DFT results

Crystal	System	Method	Remark	Segregation energy (segregated site minus most favorable site in bulk CoSi<sub>2</sub>) [eV]
interstitial O at the asymmetric 61.9° grain boundary (1 -5 5)/(-7 -1 1) (Σ17) in fluorite CoSi2	site ranked 26 of 77 from the most stable by a learned potential, 0.99 solute atoms per nm²	PBEsol	not checked against measurements; may depend on the cell's size	-0.13